Calculated properties

## displacement of 2 H2O from [Cu(H2O)6]²⁺(aq) by C2H4NO2⁻(aq) to form [Cu(C2H4NO2)(H2O)4]⁺(aq), ligand, in any protonation state: glycinate
ωB97M-V/SMD//B3LYP-D4 with no outer waters results
remark: this method missed its lab check; the method's mean absolute error on like measurements is 8.1 log units
log₁₀ K_bind (25 °C): 18.2
standard reaction free energy ΔG° at 25 °C: -103.9 kJ/mol